famatinite Cu3SbS4 (space group I-42m) by r2SCAN => signed spin polarisation of the current (majority +, minority −) 0.00 %, ωp,min over all directions 0.87 eV, maximum plasma frequency over all directions 1.03 eV, ρ0λ 129.3 10⁻¹⁶ Ω m², minimum ρλ over the transport axes 121.4 10⁻¹⁶ Ω m², product of bulk resistivity and mean free path along the least favourable axis 148.9 10⁻¹⁶ Ω m²
(10-1) Ti11O14 surface (space group No. 12) by r2SCAN => specific surface energy 1.11 J m⁻²
Fe5(PO4)4 (space group No. 2) by r²SCAN+U => maximum local moment m_max 4.01 Bohr magnetons, volume magnetization μ0M 0.00 T, energy of the lowest non-ferromagnetic order relative to the ferromagnetic state -8 meV per magnetic atom
Cu4GeO4 (space group No. 86) by strained cells' levels (r²SCAN, without spin-orbit coupling) => deformation potential constant for holes 2.7 eV
SrPdGa3 (space group Cmcm) by r2SCAN => mean atomic volume 20.1 Å³ per atom
Sc2CoCuSn2 (space group No. 156) by r2SCAN => shear modulus 55 GPa, modulus of elasticity in tension 136 GPa
Hf3Ga3C (space group Fd-3m), (110) surface by r2SCAN => specific surface energy 1.67 J m⁻²
Al4SiC4 (space group No. 62) by r²SCAN+rVV10 => shear modulus 135 GPa, modulus of elasticity in tension 324 GPa
ordered MoAs1.5P0.5 (space group No. 8), gap: HSE06 by Meep, on r²SCAN => best focus (BF) difference between two pitches on the photomask 8.9 nm, image contrast of the mask's dense lines 91.8 %
(010) Th5GeSe4 surface (space group No. 71) by r2SCAN => work function φ 2.86 eV
RbCO (space group No. 139) by r2SCAN => heat of formation -0.91 eV atom⁻¹
GaAlN2 (space group P3m1) by HSE06 => computed band gap Eg 4.25 eV
Ba2CuScO4 (space group No. 123) by r2SCAN => density 5.47 g/cm^3, E_hull (compound itself excluded from the hull) -41 meV per atom, cohesive energy Ec 5.72 eV atom⁻¹
InO(OH) (space group Pmn21) by r²SCAN's bands fitted to HSE06's (with spin-orbit coupling) => Eg used (HSE06+SOC) 3.53 eV
La3YO6 (space group No. 148), gap: HSE06, wavelength: 589, thickness: 500 by r²SCAN with independent particles and HSE06's gap, at long wavelengths => long-wavelength refractive index (IPA) 1.931, long-wavelength birefringence in the independent-particle approximation 0.009
(111) double perovskite Sr2GdRuO6 surface by r2SCAN => specific surface energy 1.18 J m⁻²
TiNiGa (space group No. 189) by r²SCAN, intrinsic part, bands filled at 300 K (remark: without its moments) => collinear spin Hall conductivity from r2SCAN with spins parallel to the spin current 28 ħ/e S/cm, intrinsic spin Hall conductivity calculated with r²SCAN 3 ħ/e S/cm
PdAuPb4 (space group No. 97) by r2SCAN => density 12.52 g/cm^3, E_hull (compound itself excluded from the hull) 9 meV per atom, cohesive energy Ec 3.26 eV atom⁻¹, density of states at the Fermi energy 0.42 per eV per atom
(210) orthorhombic BeSiN2 surface (space group No. 33) by r²SCAN+rVV10 => specific surface energy 2.94 J m⁻²
SrCu2GeS4 (space group No. 154) by an optimally tuned hybrid with spin-orbit coupling => computed band gap Eg 2.66 eV; vs experimental value: SrCu2GeS4 (trigonal): band gap 2.8 eV
Zn3SeS2 (space group No. 9) by r2SCAN => heat of formation -0.93 eV atom⁻¹
FeSi-type OsSi by r2SCAN => shear modulus 88 GPa, modulus of elasticity in tension 234 GPa
WC-type TaN by r2SCAN => heat of formation -1.33 eV atom⁻¹; vs experimental value: TaN (hexagonal): formation enthalpy -251 kJ/mol (298 K)
InGeO3 (space group No. 162) by r²SCAN's bands fitted to HSE06's (with spin-orbit coupling) => Eg used (HSE06+SOC) 2.72 eV